1. oxygen vacancy with 2 neighboring O replaced by 2 N near the interface between amorphous SiO2 and amorphous InGaZnO4 (model 2), 1.3 Å into the amorphous InGaZnO4 from interface 2: HSE (remark: one site in one model; this method missed its lab check) isotropic 14N hyperfine parameter at the most spin-polarized atom in charge state +1 33.3 MHz